| crystal | symmetry | functional | result |
|---|---|---|---|
| hexagonal CmCl3 | P6_3/m, no. 176 | r²SCAN | EFG tensor eigenvalue V_zz for Cl -5.18 ×10²¹ V/m²; Cl-site field-gradient asymmetry parameter 0.44; magnitude of the Cl quadrupole coupling constant 10.2 MHz; highest NQR transition frequency for Cl 5.28 MHz |
| triclinic CuIn2GeO6 | P1, no. 1 | r²SCAN | elastic constant C11 308 GPa; elastic constant C12 161 GPa; elastic constant C13 106 GPa; elastic constant C22 291 GPa; elastic constant C23 102 GPa; elastic constant C33 220 GPa |